Calculated properties

Task: estimate the r2SCAN with spin–orbit coupling result for free carriers (electrons) in Mg(IO3)2 (P21, No. 4).
Answer: maximum PF/τ at 300 K 12 ×10¹⁰ W/(m K² s), maximum PF/τ at 600 K 22 ×10¹⁰ W/(m K² s) and maximum PF/τ at 900 K 28 ×10¹⁰ W/(m K² s)

Q: What does HSE06 with spin–orbit coupling give for electrons in Ga3VO7 (R3m) (remark: The electrons are so heavy that they may hop rather than move in bands, which the calculation assumes)?
A: The maximum PF/τ at 300 K is 21 ×10¹⁰ W/(m K² s), the maximum PF/τ at 600 K is 20 ×10¹⁰ W/(m K² s) and the maximum PF/τ at 900 K is 16 ×10¹⁰ W/(m K² s).

Q: What does HSE06 with spin–orbit coupling give for free carriers (electrons) in PdGeSeS2 (C2/m, No. 12)?
A: The maximum PF/τ at 300 K is 9.3 ×10¹⁰ W/(m K² s), the maximum PF/τ at 600 K is 33 ×10¹⁰ W/(m K² s) and the maximum PF/τ at 900 K is 56 ×10¹⁰ W/(m K² s).

Task: estimate the r2SCAN with spin–orbit coupling result for electrons in CaB2O4 (Pbcn).
Answer: maximum PF/τ at 300 K 3.1 ×10¹⁰ W/(m K² s), maximum PF/τ at 600 K 9.0 ×10¹⁰ W/(m K² s) and maximum PF/τ at 900 K 16 ×10¹⁰ W/(m K² s)